amorphous In-Zn-O with In:Zn = 1:5, Zn atom (bonded to 4 O; 3.65 Å from the defect) at an O vacancy holding one H (charge -1; as H on metal; the missing O was bonded to 2 In and 2 Zn; nearest metals Zn at 1.8 Å, In at 2.3 Å, In at 2.4 Å, Zn at 2.7 Å and Zn at 3.6 Å) | DFT-r2SCAN (remark: not checked against measurements; a learned potential made the glass; it may ionize in a larger cell; metals trap two of the electrons, and in HSE06 such forms are almost never as stable as charge +1; without the cell's charged background, about 0.2 eV higher per unit of positive charge; with the core hole its sign may differ) | initial-state Zn 1s binding-energy shift (relative to its element's mean in the defect-free film): 0.30 eV | initial-state Zn 1s binding-energy shift (relative to the same atom without the defect): 0.33 eV
amorphous In-Zn-O with In:Zn = 1:1, Zn atom (bonded to 4 O; 2.60 Å from the defect) at interstitial H (charge -1; as a hydroxyl; nearest metals Zn at 2.6 Å, Zn at 2.6 Å, In at 2.7 Å, In at 2.7 Å and Zn at 3.0 Å) | DFT-r2SCAN (remark: not checked against measurements; a learned potential made the glass; it may ionize in a larger cell; metals trap two of the electrons, and in HSE06 such forms are almost never as stable as charge +1; includes a lasting rearrangement of the glass; without the cell's charged background, about 0.2 eV higher per unit of positive charge; with the core hole its sign may differ) | initial-state Zn 1s binding-energy shift (relative to its element's mean in the defect-free film): 0.14 eV | initial-state Zn 1s binding-energy shift (relative to the same atom without the defect): 0.17 eV
amorphous Ga-Zn-O with Ga:Zn = 1:2, Zn atom (bonded to 4 O; 4.00 Å from the defect) at an O vacancy holding one H (charge -1; as H on metal; the missing O was bonded to 1 Ga and 2 Zn; nearest metals Zn at 1.4 Å, Ga at 1.6 Å, Zn at 2.3 Å, Zn at 3.2 Å and Zn at 3.3 Å) | DFT-r2SCAN (remark: not checked against measurements; a learned potential made the glass; metals trap two of the electrons, and in HSE06 such forms are almost never as stable as charge +1; without the cell's charged background, about 0.2 eV higher per unit of positive charge; with the core hole its sign may differ) | initial-state Zn 1s binding-energy shift (relative to its element's mean in the defect-free film): -0.23 eV | initial-state Zn 1s binding-energy shift (relative to the same atom without the defect): 0.09 eV
amorphous In-Zn-O with In:Zn = 1:2, Zn atom (bonded to 5 O; to 4 O without the defect; 3.19 Å from the defect) at an O vacancy (charge +2; the missing O was bonded to 2 In and 2 Zn; nearest metals Zn at 1.7 Å, In at 2.2 Å, In at 2.3 Å, Zn at 2.9 Å and Zn at 3.2 Å) | DFT-r2SCAN (remark: not checked against measurements; a learned potential made the glass; without the cell's charged background, about 0.2 eV higher per unit of positive charge; with the core hole its sign may differ) | initial-state Zn 1s binding-energy shift (relative to its element's mean in the defect-free film): -0.23 eV | initial-state Zn 1s binding-energy shift (relative to the same atom without the defect): -0.26 eV
amorphous Ga-Zn-O with Ga:Zn = 1:5, Zn atom (bonded to 3 O; 3.91 Å from the defect) at an O vacancy holding one H (charge -1; as H on metal; the missing O was bonded to 4 Zn; nearest metals Zn at 1.6 Å, Zn at 1.8 Å, Zn at 1.8 Å, Zn at 2.5 Å and Zn at 3.4 Å) | DFT-r2SCAN (remark: not checked against measurements; a learned potential made the glass; metals trap two of the electrons, and in HSE06 such forms are almost never as stable as charge +1; without the cell's charged background, about 0.2 eV higher per unit of positive charge; with the core hole its sign may differ) | initial-state Zn 1s binding-energy shift (relative to its element's mean in the defect-free film): 0.72 eV | initial-state Zn 1s binding-energy shift (relative to the same atom without the defect): 0.15 eV